First-principles data

[DFT-LDA] Zr5In7Ga5Sn3 [F222]: heat of formation = -0.41 eV/atom
[r2SCAN meta-GGA] La2Zn2O2Te2Se [I-4m2]: volume = 23.6 Å³/atom
[vdW-DF3-opt2] H6 N2 Na2 Te1 [C2/m, #12]: theoretical density = 2.14 g/cm^3, formation energy with respect to competing phases = 19 meV atom⁻¹
[r2SCAN meta-GGA] Ta1 W3 [Immm, #71]: net magnetization = 0.00 μB/atom
[HSE06, as a correction to r2SCAN+rVV10] Br4 Hg1 Li2 [Fd-3m, #227], (100) surface: HSE06 ionisation potential (IP) = 7.96 eV, depth of the HSE06 conduction band minimum below the vacuum level = 5.09 eV
[r2SCAN meta-GGA] Ba2 Cu1 Pd6 S2 Sb8 Sc8 [P-4m2, #115]: volume = 23.1 Å³/atom
[PBE0] Lu3YO6 [R-3]: calculated Eg = 6.18 eV
[r2SCAN meta-GGA] Mo7 O24 Te1 [P1, #1]: net magnetization = 0.00 μB/atom